According to PBEsol, tetragonal AgAlGeSe4 (I-4) has an elastic-constant Debye temperature T_D of 223.8 K.
According to PBEsol, rhombohedral LiBrI6 (R-3m) has an elastic-constant Debye temperature T_D of 111.8 K.
According to PBEsol, orthorhombic TlNa2Bi (Pmmn) has an elastic-constant Debye temperature T_D of 169.2 K.
According to r2SCAN, Li2Ga2S3Te (C2) has an elastic-constant Debye temperature T_D of 288.6 K.
According to PBEsol, rhombohedral MgMoN2 (R-3m) (lattice fixed to that of MgTiN2) has an elastic-constant Debye temperature T_D of 764.5 K.
At the PBEsol level, Cs2PtSb2 (Cmcm) shows an elastic-constant Debye temperature T_D of 104.7 K.
At the PBEsol level, tetragonal InGa2AlP4 (P-42m) shows an elastic-constant Debye temperature T_D of 400.7 K.
According to PBEsol, tetragonal Ag2UF8 (I4/mmm) has an elastic-constant Debye temperature T_D of 130.3 K.
According to LDA, orthorhombic RuSb4 (C2221) has an elastic-constant Debye temperature T_D of 291.8 K.
According to PBEsol, tetragonal Mg4S2SeTe (P-4m2) has an elastic-constant Debye temperature T_D of 254.4 K.
At the r2SCAN level, trigonal Yb2O2Te (P-3m1) (under 3 GPa) shows an elastic-constant Debye temperature T_D of 351.9 K.
According to MACE-MPA-0 (machine-learned potential), orthorhombic FeCo3Ni (Pmm2) (remark: not the ground state) has an elastic-constant Debye temperature T_D of 443.8 K.